At the r2SCAN level, orthorhombic Y3MgRhIr2Sn2 [Amm2] shows a density of electronic states at ε_F of 0.49 per eV per atom.

At the r2SCAN level, tetragonal CaYZnAl [P4mm] shows a density of electronic states at ε_F of 0.46 per eV per atom.